Calculated properties

Formula; Symmetry; Theory; Atomic volume [Å³/atom]
Sc12Ni6Bi; Im-3; r2SCAN meta-GGA; 19.5
Ga5Al4 intermetallic; I4/mmm; r2SCAN meta-GGA; 16.7
Pd8GaAl2 intermetallic; C2/m; r2SCAN meta-GGA; 14.6
V2Sn intermetallic; I4/mmm; r2SCAN meta-GGA; 16.4